First-principles data

- C23H11F5O2S2 (#2): sX-LDA calculated minimum direct band gap 1.812 eV
- CsRbCu2H4 (#216): PET-OMat-S (machine-learned potential) bulk modulus B0 35 GPa
- CaPtGe2 (#166), on the lattice of BaPtGe2: r2SCAN mean distance to the closest neighbouring atom 2.776 Å, ⟨dNN⟩ (Ca site, 6-fold coordination) 3.262 Å
- RbYO2 (#166), +2.25% shear strain between [11-20] and [1-100]: PBEsol energy difference ΔE with respect to the unstrained lattice 1.832 meV atom⁻¹, τ 1.555 GPa